{"formula": "orthorhombic YPd6Zn6 intermetallic", "sg": "Immm", "xc": "r2SCAN meta-GGA", "Drude plasma energy ħΩ_p [eV]": 4.70, "Fermi-surface rms average of v_F [×10⁵ m/s]": 5.77, "bulk resistivity × electron mean free path [×10⁻¹⁶ Ω m²]": 14.0, "lowest Drude plasma frequency [eV]": 4.37, "highest plasma frequency ω_p in any direction [eV]": 5.12, "resistivity × MFP along the best axis [×10⁻¹⁶ Ω m²]": 13.2}
{"formula": "rhombohedral lanthanum molybdenum oxide (La3MoO6)", "sg": "R-3", "xc": "r2SCAN+U", "C15 [GPa]": 4.5}
{"formula": "orthorhombic TiSnBi intermetallic", "sg": "Fddd", "xc": "r2SCAN meta-GGA", "mean interband ε″ (800–2500 nm)": 43}
{"formula": "tetragonal barium rhodium platinum nitride (Ba2RhPtN)", "sg": "P4/mmm", "xc": "HSE06 hybrid DFT", "highest Rh on-site moment magnitude within atom-centered spheres [μ_B]": 0.58}